Compound & Space group & System & Theory & Remark & Result & measured \\
\hline
Si2CN4 & Aea2 & point defect Zr_C & HSE06 & less sure for a partly filled d or f shell; the carriers may be the host's own; a charge may not be stable; the host's gap may be too narrow & charge-state transition level (2+/+) referenced to the VBM 0.66 eV; charge-state transition level (2+/+) under the CBM 5.12 eV & - \\
ordered Hf0.5Zr0.5O2 & Pc & (H_i–Ta_Hf) defect complex, ordered phase of the alloy, minimum-energy defect configuration at each q & r²SCAN & not checked against measurements & charge-state transition level (-/2-) referenced to the VBM 4.08 eV; ∂(ε(-1/-2) − E_VBM)/∂P 15 meV/GPa; pressure coefficient of E_C − ε(-1/-2) -2 meV/GPa & - \\
alpha-Al2O3 & R-3c & Si on Al's site next to interstitial H, net spin 1 μB at charge +1 and 0 μB at charge 0, in a metastable form at charge 0 & r²SCAN & one charge is never the lowest (negative U); this method missed its lab check & charge-state transition level (+/0) referenced to the VBM 3.75 eV; charge-state transition level (+/0) under the CBM 3.40 eV & - \\
Al7BN8 & Cm & interstitial Ar, an ordered alloy & HSE06 & the carriers may be the host's own; a lower state may be missing; the guest may have taken a host atom's site; a charge may not be stable; the host's gap may be too narrow; this method missed its lab check & charge-state transition level (4+/3+) referenced to the VBM 0.02 eV; charge-state transition level (4+/3+) under the CBM 5.02 eV & - \\
zincblende GaAs & F-43m & (Si_As–Ga_As) defect complex, most favourable atomic arrangement for each defect charge & r²SCAN & the spin is unsure; one charge would lose its carrier to a band & charge-state transition level (+/0) referenced to the VBM -0.01 eV; ∂(ε(+1/0) − E_VBM)/∂P -8 meV/GPa; pressure coefficient of E_C − ε(+1/0) 119 meV/GPa & - \\
rhombohedral Bi2Se3 & R-3m & point defect Ag_Bi & DD-RSH-CAM + a hydrogenic model with r2SCAN's band mass & spin-orbit coupling matters here, and is left out; less sure for a partly filled d or f shell; this method missed its lab check & charge-state transition level (0/-) referenced to the VBM 0.00 eV; charge-state transition level (0/-) under the CBM 0.75 eV; charge-state transition level (-/2-) referenced to the VBM 0.00 eV; charge-state transition level (-/2-) under the CBM 0.75 eV & - \\
cubic ZnS & - & point defect Mo_Zn & DD-RSH-CAM & less sure for a partly filled d or f shell & charge-state transition level (2+/+) referenced to the VBM 1.41 eV; charge-state transition level (2+/+) under the CBM 2.68 eV; charge-state transition level (+/0) referenced to the VBM 2.35 eV; charge-state transition level (+/0) under the CBM 1.74 eV; charge-state transition level (0/-) referenced to the VBM 3.48 eV; charge-state transition level (0/-) under the CBM 0.62 eV & - \\
C & Fd-3m & Au on C's site, net spin 2 μB at charge -1 and 1 μB at charge -2 & HSE06 & - & charge-state transition level (-/2-) referenced to the VBM 4.60 eV; charge-state transition level (-/2-) under the CBM 0.70 eV & - \\
wurtzite ZnO & P63mc & Mo on Zn's site, net spin 1 μB at charge +3 and 2 μB at charge +2 & r²SCAN & this method missed its lab check & charge-state transition level (3+/2+) referenced to the VBM 0.35 eV; charge-state transition level (3+/2+) under the CBM 0.91 eV & - \\
ordered Mg0.75Cd0.25Te & P-43m & point defect B_Te, chemically ordered alloy & r2SCAN+rVV10 with HSE06 band edges & spin-orbit coupling matters here, and is left out; the host's gap may be too narrow & charge-state transition level (-/2-) referenced to the VBM 2.33 eV; charge-state transition level (-/2-) under the CBM 0.42 eV & - \\
monoclinic HfO2 & P21/c & C on O's site next to a vacancy of O, on the O site with 3 Hf neighbours at a mean 2.08 Å and the O site with 3 Hf neighbours at a mean 2.08 Å, net spin 1 μB at charge +3 and 0 μB at charge +2, in a metastable form at charge +2 & HSE06 & it has rearranged away from the named sites; one charge is never the lowest (negative U) & charge-state transition level (3+/2+) referenced to the VBM 2.87 eV; charge-state transition level (3+/2+) under the CBM 2.85 eV & - \\
YAG (Y3Al5O12) & Ia-3d & point defect Ce_Y & DD-RSH-CAM & less sure for a partly filled d or f shell; the host's gap may be too wide; not checked against measurements & charge-state transition level (+/0) referenced to the VBM 4.20 eV; charge-state transition level (+/0) under the CBM 3.88 eV & Y3Al5O12 (garnet, Ia-3d): defect level above the valence band 2.4 eV (for Ce, deep donor (0/+), Ce3+/Ce4+, Y site, photoconductivity onset) \\
GaAl7N8 & Cm & Sc on Ga's site, an ordered alloy & DD-RSH-CAM & less sure for a partly filled d or f shell & charge-state transition level (+/0) referenced to the VBM 0.32 eV; charge-state transition level (+/0) under the CBM 5.66 eV & - \\
ordered Ga0.5Al0.5Sb & P-4m2 & point defect Cl_Sb, chemically ordered alloy & DD-RSH-CAM & spin-orbit coupling matters here, and is left out & charge-state transition level (2+/0) referenced to the VBM 0.60 eV; charge-state transition level (2+/0) under the CBM 0.57 eV & - \\
alpha-quartz SiO2 & P3221 & vacancy of Si next to interstitial H, net spin 1 μB at charge -2 and 0 μB at charge -3, in a metastable form at charge -3 & DD-r2SCAN & one charge is never the lowest (negative U); an unsure charge correction & charge-state transition level (2-/3-) referenced to the VBM 7.52 eV; charge-state transition level (2-/3-) under the CBM 3.06 eV & - \\
α-AlF3 & R-3c & point defect Se_F & HSE06 & the carriers may be the host's own; a charge may not be stable; the host's gap may be too narrow; not checked against measurements & charge-state transition level (4+/3+) referenced to the VBM 1.16 eV; charge-state transition level (4+/3+) under the CBM 9.39 eV & - \\